Computed values

Within r²SCAN+rVV10, a free-standing (100) film of 8 cation layers cut from rock salt (Fm-3m) GaN (2×2 cell, with 3 H2O taken up on each face per 36 Å² cell) (remark: not checked against measurements; it may have no barrier to the lower form; sensitive to the arrangement of H; only metastable; the k-mesh can miss a band edge) is found to have an energy from the valence band maximum to the vacuum level (average of both surfaces) of 4.81 eV, a χ (mean of both faces) of 3.33 eV and a computed VBM–CBM gap (counting any surface states) of 1.47 eV.
a free-standing (001) film of 6 cation layers cut from monoclinic (P21/c) ZrO2 (2×1 cell, bare, doped with 1 Be for Zr and 1 O vacancy per 54 Å² cell, dopants in the outermost cation layer) was studied in r²SCAN+rVV10 (remark: not checked against measurements; the k-mesh can miss a band edge), where its IP (surface near the dopants) equals 7.74 eV, its ionization energy at the surface far from the dopants equals 8.03 eV, its electron affinity (E_vac − E_C), near-dopant face equals 3.53 eV, its E_EA at the face opposite the dopant side equals 3.82 eV and its computed VBM–CBM gap (counting any surface states) equals 4.21 eV.
Within r²SCAN+rVV10, a free-standing (101) film of 6 cation layers cut from tetragonal (P42/nmc) Hf0.5Zr0.5O2 (indexed on a 3.6 × 3.6 × 5.2 Å cell, Hf and Zr in alternate planes, with 2 H2O taken up on each face, doped with 1 Si for Hf per 45 Å² cell, dopants in the middle layers) (remark: not checked against measurements; sensitive to the arrangement of H; the k-mesh can miss a band edge) is found to have an IE at the face with the higher vacuum level in the undoped film of 6.87 eV, an ionization potential, face with the lower vacuum level before doping of 6.65 eV, an EA on the side with the higher vacuum level before dopant incorporation of 2.51 eV, an EA on the side with the lower vacuum level before dopant incorporation of 2.29 eV and a computed VBM–CBM gap (counting any surface states) of 4.36 eV.
a free-standing (101)-oriented anatase TiO₂ film (I41/amd, 6 cation layers thick) (p(2×1), clean surfaces, 2 Lu on Ti sites plus 1 O vacancy per 39 Å², dopants one cation layer below the surface) was studied in one-shot HSE06 on r²SCAN+rVV10 orbitals and geometries (remark: not checked against measurements; the k-mesh can miss a band edge; 4f levels left out), where its IP (surface near the dopants) equals 8.04 eV and its ionization energy at the surface far from the dopants equals 8.38 eV.
a free-standing (001) film of 6 cation layers cut from polar orthorhombic (Pca21) ZrO2 (polar axis c, 1×2 cell, with 2 × (OH⁻ added on the positive face and H⁺ added on the negative face), doped with 2 Sm for Zr and 1 O vacancy per 53 Å² cell, dopants in the outermost cation layer at the polarization's positive face) was studied in one-shot HSE06 on r²SCAN+rVV10 orbitals and geometries (remark: not checked against measurements; includes a lasting rearrangement of the host; sensitive to the arrangement of H; the k-mesh can miss a band edge; 4f levels left out), where its ionization potential E_vac − E_VBM at the positively polarized surface equals 7.05 eV, its ionization potential of the negatively polarized surface equals 6.34 eV, its electron affinity E_vac − E_C on the side with positive bound polarization charge equals 2.01 eV, its E_ea (negatively polarised face) equals 1.30 eV and its computed VBM–CBM gap (counting any surface states) equals 5.04 eV.
a slab model of the orthorhombic Pca21 HfO₂ (100) surface (free-standing, 6 cation layers) (polar axis c, 1×2 cell, bare, doped with 1 Ta for Hf and 1 N for O per 51 Å² cell, dopants in the middle layers) was studied in r²SCAN+rVV10 (remark: not checked against measurements; the doped film is only metastable; the k-mesh can miss a band edge), where its ionization energy of the surface with the higher vacuum level equals 7.67 eV, its depth of the valence band maximum below the lower of the two surface vacuum levels equals 7.63 eV, its electron affinity of the surface with the higher vacuum level equals 3.76 eV, its E_vac − E_CBM on the side where the vacuum level is lower equals 3.72 eV and its computed VBM–CBM gap (counting any surface states) equals 3.91 eV.
a free-standing (110) slab of nonpolar orthorhombic (Pbcn) ZrO₂ with 6 cation layers (indexed with a = 5.0 Å, b = 5.6 Å, c = 5.2 Å, no adsorbates, symmetry imposed) was studied in one-shot HSE06 on r²SCAN+rVV10 orbitals and geometries (remark: not checked against measurements; the Pbcn crystal isn't quite a minimum; keeps its phase only while its symmetry is held; the k-mesh can miss a band edge), where its energy from the valence band maximum to the vacuum level (average of both surfaces) equals 7.22 eV, its χ (mean of both faces) equals 1.65 eV and its computed VBM–CBM gap (counting any surface states) equals 5.56 eV.
Within one-shot HSE06 on r²SCAN+rVV10 orbitals and geometries, a slab model of the orthorhombic Pca21 ZrO₂ (001) surface (free-standing, 6 cation layers) (polar direction [001], 1×2 periodicity, 2 each of OH⁻/H⁺ adsorbed on the positive/negative surface, 2 Zr-site Sc and 1 V_O, all per 53 Å² cell, dopants in the film's center) (remark: not checked against measurements; the doped film is only metastable; includes a lasting rearrangement of the host; sensitive to the arrangement of H; the k-mesh can miss a band edge) is found to have an ionization potential E_vac − E_VBM at the positively polarized surface of 7.36 eV, an ionization potential of the negatively polarized surface of 7.82 eV, an electron affinity E_vac − E_C on the side with positive bound polarization charge of 2.16 eV, an E_ea (negatively polarised face) of 2.62 eV and a computed VBM–CBM gap (counting any surface states) of 5.20 eV.
Within r²SCAN+rVV10, a slab model of the orthorhombic Pca21 Hf₀.₅Zr₀.₅O₂ (010) surface (free-standing, 6 cation layers) (polar axis c, Hf and Zr in alternate planes, 2×1 cell, bare, doped with 1 La for Hf and 1 interstitial H per 53 Å² cell, dopants in the second cation layer) (remark: not checked against measurements; the k-mesh can miss a band edge) is found to have an IP (surface near the dopants) of 8.04 eV, an ionization energy at the surface far from the dopants of 8.07 eV, an electron affinity (E_vac − E_C), near-dopant face of 3.86 eV, an E_EA at the face opposite the dopant side of 3.90 eV and a computed VBM–CBM gap (counting any surface states) of 4.18 eV.
Within r²SCAN+rVV10, a free-standing (001) film of 6 cation layers cut from monoclinic (P21/c) Hf0.5Zr0.5O2 (Hf and Zr in alternate planes, 2×1 cell, bare, doped with 2 Y for Hf and 1 O vacancy per 53 Å² cell, dopants in the second cation layer at the face with the lower vacuum level before doping) (remark: not checked against measurements; the k-mesh can miss a band edge) is found to have an IE at the face with the higher vacuum level in the undoped film of 8.13 eV, an ionization potential, face with the lower vacuum level before doping of 8.25 eV, an EA on the side with the higher vacuum level before dopant incorporation of 4.25 eV, an EA on the side with the lower vacuum level before dopant incorporation of 4.37 eV and a computed VBM–CBM gap (counting any surface states) of 3.89 eV.
a free-standing (100) film of 6 cation layers cut from antipolar orthorhombic (Pbca) Hf0.5Zr0.5O2 (indexed on a 10.0 × 5.2 × 5.1 Å cell, Hf and Zr in alternate planes, with 2 × (O added as a peroxide) on each face per 27 Å² cell) was studied in one-shot HSE06 on r²SCAN+rVV10 orbitals and geometries (remark: this method missed its lab check; the k-mesh can miss a band edge), where its ionisation energy from the bulk band edge (mean of both faces) equals 10.32 eV.
a substrate-free Hf₀.₅Zr₀.₅O₂ film 6 cation layers thick, cut parallel to the (101) plane of the tetragonal P42/nmc crystal (orientation indexed in a 3.6 × 3.6 × 5.2 Å cell, Hf/Zr plane-by-plane ordering, bare, Ga_Hf (2) with V_O (1) per 45 Å² cell, dopants in the middle of the film) was studied in one-shot HSE06 on r²SCAN+rVV10 orbitals and geometries (remark: not checked against measurements; the doped film is only metastable; the k-mesh can miss a band edge), where its ionization energy of the surface with the higher vacuum level equals 7.88 eV, its depth of the valence band maximum below the lower of the two surface vacuum levels equals 7.78 eV, its electron affinity of the surface with the higher vacuum level equals 2.88 eV, its E_vac − E_CBM on the side where the vacuum level is lower equals 2.79 eV and its computed VBM–CBM gap (counting any surface states) equals 4.99 eV.
Within one-shot HSE06 on r²SCAN+rVV10 orbitals and geometries, an unsupported ultrathin film of rutile-phase SnO₂ (P42/mnm) consisting of 6 cation planes parallel to (110) (2×1 cell, bare, 2 Ga on Sn sites and 1 O vacancy per 43 Å² cell, dopants in the middle layers) (remark: not checked against measurements; the k-mesh can miss a band edge) is found to have an ionization energy of the surface with the higher vacuum level of 8.64 eV, a depth of the valence band maximum below the lower of the two surface vacuum levels of 8.58 eV, an electron affinity of the surface with the higher vacuum level of 6.34 eV, an E_vac − E_CBM on the side where the vacuum level is lower of 6.28 eV and a computed VBM–CBM gap (counting any surface states) of 2.30 eV.
a self-standing CeO₂(111) film of 6 cationic layers derived from the bulk Fm-3m fluorite structure (bare 1×2 supercell of 102 Å² with 1 Zr substituting for Ce, dopants at mid-film) was studied in r²SCAN+rVV10 (remark: not checked against measurements; the k-mesh can miss a band edge), where its energy from the valence band maximum to the vacuum level (average of both surfaces) equals 6.60 eV, its χ (mean of both faces) equals 4.47 eV and its computed VBM–CBM gap (counting any surface states) equals 2.13 eV.
a slab model of the orthorhombic Pca21 HfO₂ (001) surface (free-standing, 4 cation layers) (P_s along c, 1×2 surface mesh, O²⁻ added to and removed from the positive and negative faces respectively, 1 each per 52 Å² cell) was studied in HSE06 on r²SCAN+rVV10 geometries (remark: this method missed its lab check; it may have no barrier to the lower form; only metastable; the k-mesh can miss a band edge), where its bulk-referenced ionization potential of the positively polarized surface equals 8.02 eV and its bulk-referenced ionization potential of the negatively polarized surface equals 8.92 eV.
Within r²SCAN+rVV10, a freestanding (-111)-oriented monoclinic ZrO₂ (P21/c) thin film with a thickness of 6 cation layers (Mg-doped in the top cation layer, 1 Mg on Zr sites and 1 oxygen vacancy per 44 Å², unpassivated) (remark: not checked against measurements; the k-mesh can miss a band edge) is found to have an IP (surface near the dopants) of 6.60 eV, an ionization energy at the surface far from the dopants of 6.85 eV, an electron affinity (E_vac − E_C), near-dopant face of 2.70 eV, an E_EA at the face opposite the dopant side of 2.94 eV and a computed VBM–CBM gap (counting any surface states) of 3.91 eV.
Within r²SCAN+rVV10, an isolated ZnO(10-10) slab of 6 cation planes built from the P6_3mc wurtzite phase (2×1 surface cell, unpassivated surfaces, 1 Ga_Zn and 1 N_O co-doping per 34 Å² supercell, dopants in the next-to-outermost cation layer) (remark: not checked against measurements; the k-mesh can miss a band edge) is found to have an IP (surface near the dopants) of 5.69 eV, an ionization energy at the surface far from the dopants of 5.85 eV, an electron affinity (E_vac − E_C), near-dopant face of 4.63 eV, an E_EA at the face opposite the dopant side of 4.79 eV and a computed VBM–CBM gap (counting any surface states) of 1.06 eV.
Within r²SCAN+rVV10, a freestanding (001)-oriented monoclinic Hf₀.₅Zr₀.₅O₂ (P21/c) thin film with a thickness of 6 cation layers (Hf and Zr in alternate planes, 2×1 cell, bare, doped with 1 Ta for Hf and 1 N for O per 53 Å² cell, dopants in the outermost cation layer at the face with the lower vacuum level before doping) (remark: not checked against measurements; the k-mesh can miss a band edge) is found to have an IE at the face with the higher vacuum level in the undoped film of 7.75 eV, an ionization potential, face with the lower vacuum level before doping of 6.89 eV, an EA on the side with the higher vacuum level before dopant incorporation of 4.10 eV, an EA on the side with the lower vacuum level before dopant incorporation of 3.23 eV and a computed VBM–CBM gap (counting any surface states) of 3.65 eV.
Within one-shot HSE06 on r²SCAN+rVV10 orbitals and geometries, an unsupported thin film of zincblende ZnO (F-43m) cut parallel to (110), 10 cation layers thick (Miller indices referred to a 4.5 × 4.5 × 4.5 Å cell, 2×2 surface cell, 3 HF adsorbed per 58 Å² cell on each surface) (remark: this method missed its lab check; sensitive to the arrangement of H; the k-mesh can miss a band edge) is found to have an ionisation energy from the bulk band edge (mean of both faces) of 7.53 eV.
Within r²SCAN+rVV10, a freestanding (-111)-oriented monoclinic ZrO₂ (P21/c) thin film with a thickness of 6 cation layers (2 H₂O per face per 44 Å² cell, with 1 Sr substituting Zr and 1 O vacancy in the same cell, dopants in the first cation layer) (remark: not checked against measurements; includes a lasting rearrangement of the host; sensitive to the arrangement of H; the k-mesh can miss a band edge) is found to have an IP (surface near the dopants) of 5.80 eV, an ionization energy at the surface far from the dopants of 6.64 eV, an electron affinity (E_vac − E_C), near-dopant face of 1.58 eV, an E_EA at the face opposite the dopant side of 2.42 eV and a computed VBM–CBM gap (counting any surface states) of 4.22 eV.
Within one-shot HSE06 on r²SCAN+rVV10 orbitals and geometries, a freestanding (111)-oriented monoclinic HfO₂ (P21/c) thin film with a thickness of 6 cation layers (clean film with 2 La on the Hf sublattice and 1 O vacancy per cell (A = 49 Å²), La in the center layers) (remark: not checked against measurements; the k-mesh can miss a band edge) is found to have an ionization energy of the surface with the higher vacuum level of 7.94 eV, a depth of the valence band maximum below the lower of the two surface vacuum levels of 7.83 eV, an electron affinity of the surface with the higher vacuum level of 2.26 eV, an E_vac − E_CBM on the side where the vacuum level is lower of 2.15 eV and a computed VBM–CBM gap (counting any surface states) of 5.68 eV.
Within one-shot HSE06 on r²SCAN+rVV10 orbitals and geometries, a freestanding (111)-oriented monoclinic Hf₀.₅Zr₀.₅O₂ (P21/c) thin film with a thickness of 6 cation layers (Hf and Zr in alternate planes, bare, doped with 1 Ge for Hf per 49 Å² cell, dopants in the second cation layer) (remark: not checked against measurements; the k-mesh can miss a band edge) is found to have an IP (surface near the dopants) of 7.87 eV, an ionization energy at the surface far from the dopants of 7.74 eV, an electron affinity (E_vac − E_C), near-dopant face of 2.56 eV, an E_EA at the face opposite the dopant side of 2.44 eV and a computed VBM–CBM gap (counting any surface states) of 5.30 eV.
a freestanding (-111)-oriented monoclinic Hf₀.₅Zr₀.₅O₂ (P21/c) thin film with a thickness of 6 cation layers (Hf/Zr alternate-plane ordering, clean, 1 Ba-for-Hf substitution and 1 V_O per 44 Å² surface unit cell, dopants in the subsurface cation plane (second from the surface)) was studied in r²SCAN+rVV10 (remark: not checked against measurements; the k-mesh can miss a band edge), where its IP (surface near the dopants) equals 6.20 eV, its ionization energy at the surface far from the dopants equals 6.83 eV, its electron affinity (E_vac − E_C), near-dopant face equals 2.46 eV, its E_EA at the face opposite the dopant side equals 3.09 eV and its computed VBM–CBM gap (counting any surface states) equals 3.74 eV.
a freestanding (111)-oriented monoclinic ZrO₂ (P21/c) thin film with a thickness of 6 cation layers (clean film with 2 Al on the Zr sublattice and 1 O vacancy per cell (A = 49 Å²), Al in the center layers) was studied in one-shot HSE06 on r²SCAN+rVV10 orbitals and geometries (remark: not checked against measurements; the k-mesh can miss a band edge), where its ionization energy of the surface with the higher vacuum level equals 7.86 eV, its depth of the valence band maximum below the lower of the two surface vacuum levels equals 7.46 eV, its electron affinity of the surface with the higher vacuum level equals 2.68 eV, its E_vac − E_CBM on the side where the vacuum level is lower equals 2.28 eV and its computed VBM–CBM gap (counting any surface states) equals 5.17 eV.
a slab model of the orthorhombic Pca21 HfO₂ (100) surface (free-standing, 6 cation layers) (P ∥ c, bare 1×2 slab cell, 1 Nb-for-Hf and 1 N-for-O substitutions per 51 Å², dopants in the cation layer just below the surface) was studied in r²SCAN+rVV10 (remark: not checked against measurements; the doped film is only metastable; the k-mesh can miss a band edge), where its IP (surface near the dopants) equals 7.52 eV, its ionization energy at the surface far from the dopants equals 7.67 eV, its electron affinity (E_vac − E_C), near-dopant face equals 4.09 eV, its E_EA at the face opposite the dopant side equals 4.24 eV and its computed VBM–CBM gap (counting any surface states) equals 3.43 eV.
Within one-shot HSE06 on r²SCAN+rVV10 orbitals and geometries, a free-standing (100) film of 6 cation layers cut from polar orthorhombic (Pca21) Hf0.5Zr0.5O2 (polar axis c, Hf and Zr in alternate planes, 1×2 cell, bare, doped with 1 Mg for Hf and 1 O vacancy per 51 Å² cell, dopants in the outermost cation layer at the face with the lower vacuum level before doping) (remark: not checked against measurements; the k-mesh can miss a band edge) is found to have an IE at the face with the higher vacuum level in the undoped film of 8.36 eV, an ionization potential, face with the lower vacuum level before doping of 8.08 eV, an EA on the side with the higher vacuum level before dopant incorporation of 3.15 eV, an EA on the side with the lower vacuum level before dopant incorporation of 2.87 eV and a computed VBM–CBM gap (counting any surface states) of 5.21 eV.
a self-standing CeO₂(111) film of 6 cationic layers derived from the bulk Fm-3m fluorite structure (1×2 cell, bare, 2 Gd on Ce sites and 1 O vacancy per 102 Å² cell, dopants in the middle layers) was studied in r²SCAN+rVV10 (remark: not checked against measurements; the k-mesh can miss a band edge; 4f levels left out), where its ionization energy of the surface with the higher vacuum level equals 6.62 eV, its depth of the valence band maximum below the lower of the two surface vacuum levels equals 6.51 eV, its electron affinity of the surface with the higher vacuum level equals 4.56 eV, its E_vac − E_CBM on the side where the vacuum level is lower equals 4.44 eV and its computed VBM–CBM gap (counting any surface states) equals 2.06 eV.
Within one-shot HSE06 on r²SCAN+rVV10 orbitals and geometries, a free-standing (111) film of 6 cation layers cut from polar orthorhombic (Pca21) ZrO2 (polar axis c, with 1 × (OH⁻ added on the positive face and H⁺ added on the negative face), doped with 1 Si for Zr per 46 Å² cell, dopants in the middle layers) (remark: not checked against measurements; sensitive to the arrangement of H; the k-mesh can miss a band edge) is found to have an ionization potential E_vac − E_VBM at the positively polarized surface of 7.31 eV, an ionization potential of the negatively polarized surface of 6.54 eV, an electron affinity E_vac − E_C on the side with positive bound polarization charge of 2.16 eV, an E_ea (negatively polarised face) of 1.40 eV and a computed VBM–CBM gap (counting any surface states) of 5.14 eV.
a substrate-free Hf₀.₅Zr₀.₅O₂ film 6 cation layers thick, cut parallel to the (101) plane of the tetragonal P42/nmc crystal (indexed with a 3.6 × 3.6 × 5.2 Å unit cell, Hf and Zr alternating plane by plane, unpassivated faces, 1 Ca at Hf sites plus 1 vacant O site per 45 Å² cell, dopants in the next-to-outermost cation layer) was studied in one-shot HSE06 on r²SCAN+rVV10 orbitals and geometries (remark: not checked against measurements; the doped film is only metastable; the k-mesh can miss a band edge), where its IP (surface near the dopants) equals 6.95 eV, its ionization energy at the surface far from the dopants equals 7.89 eV, its electron affinity (E_vac − E_C), near-dopant face equals 1.53 eV, its E_EA at the face opposite the dopant side equals 2.46 eV and its computed VBM–CBM gap (counting any surface states) equals 5.43 eV.
Within one-shot HSE06 on r²SCAN+rVV10 orbitals and geometries, a slab model of the orthorhombic Pca21 HfO₂ (100) surface (free-standing, 6 cation layers) (polar c axis, 1×2 surface cell (51 Å²), unpassivated, 2 Dy_Hf + 1 V_O per cell, Dy in the subsurface (second) cation layer) (remark: not checked against measurements; the k-mesh can miss a band edge; 4f levels left out) is found to have an IP (surface near the dopants) of 8.40 eV, an ionization energy at the surface far from the dopants of 8.44 eV, an electron affinity (E_vac − E_C), near-dopant face of 2.83 eV, an E_EA at the face opposite the dopant side of 2.88 eV and a computed VBM–CBM gap (counting any surface states) of 5.56 eV.
Within r²SCAN+rVV10, a free-standing (101) film of 6 cation layers cut from rutile (P42/mnm) GeO2 (2×1 cell, with 2 NH3 taken up on each face per 46 Å² cell) (remark: the same calculation in HSE06 missed its lab check; sensitive to the arrangement of H; the k-mesh can miss a band edge) is found to have an ionisation energy from the bulk band edge (mean of both faces) of 5.82 eV.